{"formula": "Sc4BBrCl4", "sg": "C2/m", "xc": "r2SCAN meta-GGA", "computed bandgap energy [eV]": 0.00}
{"formula": "NaReO₄", "sg": "I4₁/a", "case": "(101) slab, 9.8-Å-thick slab", "xc": "SCAN", "computed bandgap energy [eV]": 4.09}
{"formula": "CrRu₂Zn", "sg": "P4/mmm", "case": "(110) slab, 8.1-Å-thick slab", "xc": "DFT (PBEsol)", "computed bandgap energy [eV]": 0.00}
{"formula": "CdZn₄Se₂Te₃", "sg": "Cm", "case": "(010) slab, 6.3-Å-thick slab", "xc": "HSE06 hybrid DFT", "computed bandgap energy [eV]": 2.57}
{"formula": "La₄AgZn₂Al", "sg": "R-3m", "case": "(10-10) slab, 4.6-Å-thick slab", "xc": "HSE06 hybrid DFT", "computed bandgap energy [eV]": 0.00}
{"formula": "Ge₅Si", "sg": "P2₁", "case": "(100) slab, 11.8 Å film with H-terminated surfaces", "xc": "HSE12", "computed bandgap energy [eV]": 1.75}
{"formula": "Mg2NiCu", "sg": "Fm-3m", "xc": "HSE06 hybrid DFT", "computed bandgap energy [eV]": 0.00}
{"formula": "In₂PbF₄", "sg": "I4/mmm", "xc": "rev-vdW-DF2", "computed bandgap energy [eV]": 1.03}
{"formula": "Mg5TiIr6", "case": "(001) film, about 13 Å thick ({110} on the underlying cubic axes), with Cd for the outermost Mg", "xc": "r2SCAN meta-GGA", "computed bandgap energy [eV]": 0.00}
{"formula": "Ru₅Ni₃", "sg": "P3m1", "xc": "DFT (PBEsol)", "computed bandgap energy [eV]": 0.00}
{"formula": "LaCoGeN", "sg": "P4/nmm", "case": "(100) surface, 3.8 Å film", "xc": "HISS", "computed bandgap energy [eV]": 0.00}
{"formula": "BaPd2SnSb", "sg": "P21/m", "xc": "HSE06 hybrid DFT", "computed bandgap energy [eV]": 0.00}
{"formula": "NiHfAs2", "case": "(001) film, about 13 Å thick (on the ordered crystal's own axes), with Bi for the outermost As", "xc": "DFT (PBEsol)", "computed bandgap energy [eV]": 0.00}
{"formula": "Li₂TeI₆", "sg": "R-3", "case": "2D sheet, number of layers: 2", "xc": "HSE06+D3", "computed bandgap energy [eV]": 2.80}
{"formula": "Pt₂ZnGe₂", "sg": "P-3m1", "case": "(11-20) slab, 8.6-Å-thick slab", "xc": "r2SCAN meta-GGA", "computed bandgap energy [eV]": 0.00}
{"formula": "La₂Ti₂O₇", "sg": "C2/m", "case": "(110) slab, 5.8-Å-thick slab", "expt.": "bulk La2Ti2O7 (monoclinic perovskite, P21): band gap = 3.8 eV", "xc": "vdW-DF-cx", "computed bandgap energy [eV]": 3.76}